Computed values

Formula	Space group	System	Method	Remark	Result
m-HfO2 (010) slab in vacuum (P21/c, 6 cation layers)	-	2 substitutional (NH)_O per 26 Å² of each surface	r2SCAN+rVV10	not checked against measurements	cation interlayer relaxation Δd_1,2 vs. bulk (counted from the surface inward, top and bottom averaged) -12.8 %; cation interlayer relaxation Δd_2,3 vs. bulk (counted from the surface inward, top and bottom averaged) 1.6 %; cation interlayer relaxation Δd_3,4 vs. bulk (counted from the surface inward, top and bottom averaged) -0.6 %
MgSiO3 in non-crystalline form	-	reaction Si-O + H2O → Si-OH + H-O of one molecule with one Si-O bond, at one 1.61 Å bond picked as typical, with the attacked Si bonded to 4 O, and the leaving O to 1 Si and 3 Mg at angles of 82°, 99° and 113° to the bond, with the molecule beside it, before it reacts	r2SCAN+rVV10	a learned potential made the glass; other bonds change too	Si–O distance for the scissile bond (attacked to departing atom) 1.61 angstrom; internuclear distance r between the attacked silicon and the oxygen of the attacking molecule 2.82 angstrom; distance between the O of the molecule and the transferred H 0.98 angstrom; distance between the leaving-group oxygen and the transferring hydrogen 3.79 angstrom
O at an interstitial site in amorphous In-Ga oxide (In:Ga = 1:5 at. ratio)	-	at a site where it rests at charge 0 as a peroxide ion, with O bonded to Ga at 1.97 Å, Ga at 2.01 Å, and O bonded to Ga at 1.95 Å, In at 2.23 Å, Fermi level at the conduction band minimum, against ½O2	DD-PBE0	a learned potential made the glass; not checked against measurements, and a related check on crystals missed; one site in one model	defect formation energy, q = 0 0.89 eV; defect formation energy, q = -2 -2.24 eV
hydroxylated α-cristobalite SiO2(101) (single silanols, 4.9 OH/nm²)	-	band of the C-C stretch of CH bonded to two C and Hf (the higher in wavenumber of 2 such; 2 modes per cell) at the reacting site before the step O-Hf(C5H5)(NMe2)2* → O-HfH(C5H5)(NMe2)* + MeN=CH2 (earlier: HfCp(NMe2)3 binds at O-H and loses NMe2 as HNMe2), supercell cross-section 1.6 nm²	DFT (PBEsol)	such values missed their lab check in r2SCAN+rVV10	intensity-weighted band centre (harmonic) 1379 cm⁻¹
interstitial Sn in amorphous BN with sp²-hybridized bonding	-	charge state q = +1, arithmetic mean over cells	HSE06 on r2SCAN geometries	not checked against measurements; the glass is a bond-switching model; a lower path may be missing; may be too low, as a lower state was found; charge or spin leaves the guest in some cells	overall barrier to travel 10 Å from the most stable position 3.19 eV
hydroxylated bixbyite In2O3(111), with 3.4 bridging OH per nm²	-	reaction O-H* + O-GaMe2* → (O)2GaMe* + CH4 (later ligand exchange; following O-H* + GaMe3 → O-GaMe2* + CH4; the grafted Ga is bonded to one O and one OH of the surface), 1.78 nm² cell	transition-state theory on rev-vdW-DF2//r2SCAN+rVV10	r2SCAN+rVV10 missed its lab check on barriers; a lower path may exist; may be largely strain	log k (base 10, s⁻¹), 100 °C -4.4; log k (base 10, s⁻¹), 200 °C -0.8; log k (base 10, s⁻¹), 300 °C 1.6; log k (base 10, s⁻¹), 400 °C 3.3
InGaZnO4 (amorphous, quench rate = 3 K/ps)	-	O atom (bonded to 1 In and 2 Ga; 3.20 Å from the defect) at an O vacancy (charge +2; the missing O was bonded to 3 In; nearest metals In at 1.9 Å, In at 2.3 Å, In at 2.3 Å, Ga at 3.0 Å and Ga at 3.5 Å)	r2SCAN meta-GGA	not checked against measurements; a learned potential made the glass; without the cell's charged background, about 0.2 eV higher per unit of positive charge; with the core hole its sign may differ	initial-state contribution to the O 1s binding energy shift from the average over O atoms in the defect-free film 0.19 eV; O 1s BE shift (initial state only, same atom, defective minus pristine) 0.39 eV
aqueous etch step in which HF breaks the Si-O bond of the Al-silicate cluster Si(OH)3-OAl(OH)2(H2O)	-	associative pathway, 3 additional explicit waters, etchant concentration 1 mol/L	LC-ωPBE-D3(BJ)/SMD//B3LYP-D4	this method missed its lab check; in ωB97M-V/SMD it lies below a neighboring minimum, so is no barrier from that side; includes the metal's uptake of water; the metal may hold too few waters; forms with a further bridge, which can be much lower, were left out	Gibbs free energy of TS2 (2 H transfers) relative to the separated reactants at 25 °C 25.6 kJ mol⁻¹
(111) surface of iridium with 25% of its fcc hollows occupied by oxygen in a 2×2 superstructure	-	surface O atom (bonded to H and 2 Ir; donating an H bond to F; 0.4 Å above the adsorbate-free surface's top heavy atom) beside reacted HF (split into F (on Ir) and H (on O)), coverage 0.98 × 10¹⁴ cm⁻²	r2SCAN on r2SCAN+rVV10 geometries	other products may be lower	ground-state partial charge on O from Bader analysis -1.02 e; atoms-in-molecules (AIM) charge on O with the core vacancy present and its charge counted -0.75 e
aqueous conversion of [RuF4(OH)(H2O)]⁻ (octahedral, triplet) to [RuF4(OH)(H2O)]⁻ (octahedral, singlet)	-	-	PBE0-D3(BJ)/SMD//B3LYP-D4 with no outer waters	not checked against measurements	standard-state Gibbs free energy change (25 °C) 85.1 kJ mol⁻¹
the aqueous cleavage of the In-P bond of In(OH)2(H2O)-PH2 (a cluster model of InP) by water	-	2 further explicit waters, in pure water, hydrolysis	LC-ωPBE-D3(BJ)/SMD//B3LYP-D4	this method missed its lab check; the change with temperature is unreliable; the metal has fewer neighbors than in many solids, so may react far more easily than its film; the metal may hold too few waters; ωB97M-V's barriers on metals are below measured ones	log10 of the pseudo-first-order Eyring rate constant per bond in s⁻¹ at 80 °C in pure water -0.3; log10 of the pseudo-first-order Eyring rate constant per bond in s⁻¹ at 160 °C in pure water 0.3
clean (110) surface of RuAl	-	F atom (bonded to C, and to Ru of the surface) of intact adsorbed CF3, coverage 1.00 × 10¹⁴ cm⁻²	r2SCAN+rVV10	at best metastable, as a reacted form is lower	fluorine–carbon bond length 1.45 angstrom; fluorine–ruthenium bond distance to the surface 2.37 angstrom; height above the topmost non-hydrogen atom of the adsorbate-free surface 2.3 angstrom
gas-phase reaction Zr(NMe2)4 + H2S → Zr(NMe2)3(SH) + HNMe2	-	-	ωB97M-V//PBE0-D3(BJ)	not checked against measurements; the reactants first form a complex; the barrier from the reactants' complex may be much higher	one-step activation enthalpy at 298 K relative to the separated reactants -2.0 kJ mol⁻¹; Gibbs free energy of activation at 298 K and 1 bar (one step, relative to separated reactants) 45 kJ mol⁻¹; Gibbs free energy of activation at 500 K and 1 bar (one step, relative to separated reactants) 77 kJ mol⁻¹; Gibbs free energy of activation at 700 K and 1 bar (one step, relative to separated reactants) 108 kJ mol⁻¹
second saddle point on the path by which HF and H3O⁺ together cleave the Si–O bond of the SiO2 model compound Si(OSiH3)(OH)2-OSiH3 in water	-	3 further explicit waters, etchant at 1 mol/L, its parts already together, associative path; at this point: H transfer	B3LYP-D4/C-PCM	-	silicon–oxygen separation along the bond to the leaving group 1.656 angstrom; modulus of the imaginary frequency ω_i 486 cm⁻¹
gas-phase dissociation Cu(acac)(PF3) → Cu(acac) + PF3	-	acac: acetylacetonato	r2SCAN-D4//ωB97X-D3(BJ)	not checked against measurements	bond dissociation energy D_0 1.82 eV
scandium-doped wurtzite AlN (8.33% of cation sites)	-	film orientation (0001), +3% biaxial strain, Al44Sc4N48 simulation cell, one quasi-random structure	r2SCAN+rVV10	-	average Born effective charge of Al perpendicular to the c axis 2.57 e; average Born effective charge of Al along the c axis 2.76 e; average Born effective charge of Sc perpendicular to the c axis 2.90 e; average Born effective charge of Sc along the c axis 3.28 e; average Born effective charge of N perpendicular to the c axis -2.59 e; average Born effective charge of N along the c axis -2.81 e
single-layer NbOCl2 with the NbOI2-type structure	-	at +2% biaxial strain, in a form with the cell's two metals shifted opposite ways, on the polar form's lattice	DFT (PBEsol)	not checked against measurements	energy relative to the polar phase 13.38 meV per 8-atom cell
HfHCl* → HfCl* + H* on Hf/N-terminated HfN(100)	-	-	harmonic transition-state theory on r2SCAN+rVV10//rev-vdW-DF2	the same calculation in rev-vdW-DF2 missed its lab check on barriers	log10(k_f/s⁻¹) at 200 °C -0.4; log10(k_f/s⁻¹) at 300 °C 2.0; log10(k_f/s⁻¹) at 400 °C 3.7
wurtzite AlN	P63mc	Hf on Al's site	DD-RSH-CAM	-	nearest-neighbor Hf-N distance (charge state -2) 2.07 angstrom; off-center distance of the Hf dopant, charge state -2 0.26 angstrom
[CuF3(OH)(H2O)]²⁻ anion in water	-	square pyramidal, doublet	B3LYP-D4/C-PCM with 12 explicit outer waters	-	mean bond length ⟨Cu–F⟩ 1.972 angstrom; mean bond length ⟨Cu–OH⟩ 1.927 angstrom; ⟨r(Cu–OH2)⟩ 2.409 angstrom; hydrogen-bond number N_HB (donor: solute, acceptor: outer waters) 2; no. of H-bonds accepted from outer H₂O 10
HfCl4 adsorbed on diamond(100)-(2×1), with one H on each dimer atom	-	coverage 0.99 per nm², intact	CCSD(T)-corrected RPA+rSE//r2SCAN+rVV10	not checked against measurements	ΔE_ads (negative means binding) -0.38 eV
bare CoSi2(111), ending in a Si-Co-Si trilayer	-	C atom (in C2H5Zn; bonded to 2 H, C and Zn) of reacted ZnEt2 (split into C2H5Zn (on Co and Si) and C2H5 (on Si)), coverage 0.91 per nm²	r2SCAN+rVV10	other products may be lower	carbon–hydrogen bond length 1.09 angstrom; C–C bond length 1.52 angstrom; carbon–zinc bond length 1.98 angstrom; height above the topmost non-hydrogen atom of the adsorbate-free surface 3.2 angstrom
a C vacancy near the interface of SiO2 on 4H-SiC(11-20)	-	0.8 Å into the 4H-SiC from interface 2, at a site bonded to 1 O + 3 Si, Fermi level at the VBM of 4H-SiC, against graphite	r2SCAN meta-GGA	one site in one model; a charge may be bound only by the small cell; an unsure charge correction; not checked against measurements	formation energy (q = -3) 6.80 eV
H-covered Si(111)	-	reaction Si2H6(g) + H* → Si2H5* + H2(g) (exchange with a surface group; the molecule's Si atom gives one of its own H atoms to the leaving group, and takes the surface's) at a surface Si atom, 1.15 nm² cell	HSE06-D3(BJ)//r2SCAN+rVV10 with a ωB97M-V cluster correction	not checked against measurements	activation energy from the adsorbed state 2.25 eV; TS energy relative to isolated reactants 1.95 eV; activation barrier for the reverse reaction, starting from the adsorbed products 2.31 eV; overall energy barrier including desorption (largest rise from any state to a subsequent one) 2.25 eV
clean (110) facet of W	-	reaction ZrCp(NMe2)3 → C11H22N3Zr* + H* (by C-H scission; ZrCp(NMe2)3 = (cyclopentadienyl)tris(dimethylamido)zirconium) at a full inhibitor layer of aniline (bound by aniline → C6H6N* + ½ H2; 2.0 per nm²), simulation cell cross-section 1.48 nm²	optB88-vdW//r2SCAN+rVV10	not checked against measurements; its electronic state is in doubt	activation barrier from the adsorbed state 0.75 eV
zinc-blende GaAs	F-43m	Sn on Ga's site, charge +1, no free-carrier scattering, 1e20 defects/cm³	HSE06 (partly with r2SCAN force constants) + T-matrix and Boltzmann transport	the same calculation in r2SCAN missed its lab check on dopants that give free carriers; the defect's scattering is probably a little low	lattice thermal conductivity at 300 K with defect scattering from force-constant changes only 43.9 W/m·K
gaseous Ni(allyl)⁺	-	singlet, cation of: (allyl)nickel	ωB97X-D3(BJ)	-	Hirshfeld charge on Ni 0.53 e; allyl Hirshfeld charge 0.46 e
Rh(100) surface carrying 0.9 adsorbed oxygen atoms per nm², with no termination before adsorption	-	1.15 nm^2 surface supercell	RPBE//r2SCAN+rVV10	r2SCAN+rVV10 missed its lab check on level shifts	Φ 4.99 eV; work function shift with respect to the unmodified surface 0.06 eV
dissociative ionization of gas-phase GeHF2Cl by electron impact to give GeHF2⁺ + Cl + 2e⁻	-	-	B2GP-PLYP-D3(BJ)//ωB97X-D3(BJ)	not checked against measurements	0 K thermochemical threshold energy 13.04 eV
(Mg, Hf) co-doped layered hexagonal GaN with 8.33% Mg and 8.33% Hf on the cation sites, layers held flat	-	relaxed lattice parameters and positions (zero stress), one Ga40Mg4Hf4N48 SQS, no configurational averaging	r2SCAN meta-GGA	not checked against measurements	cell length a 3.362 angstrom; c lattice parameter 4.684 angstrom
neutral Be atom interacting with a neutral Ni atom in vacuum	-	minimum-energy electronic state among those found	scalar-relativistic r2SCAN	-	energy of the HOMO with the atoms 0.8 Å apart -4.09 eV; energy of the HOMO with the atoms 0.9 Å apart -4.56 eV; energy of the HOMO with the atoms 1 Å apart -5.05 eV; energy of the HOMO with the atoms 1.1 Å apart -5.22 eV; energy of the HOMO with the atoms 1.2 Å apart -4.75 eV; energy of the HOMO with the atoms 1.3 Å apart -4.39 eV
added chlorine atom in amorphous Ti35Si22N43	-	in one cell, at the highest saddle of the easiest endless path, with nearby atoms Ti 2.28, Si 2.48, Ti 2.53, N 2.55, N 2.60, Ti 2.63, Ti 2.68 Å away, without zero-point energy	PBEsol on rescaled r2SCAN geometries	not checked against measurements; for H in metallic glasses such barriers are mostly above the measured ones; a learned potential made the glass	permeability activation energy E_Φ per atom referenced to Cl2(g) 1.69 eV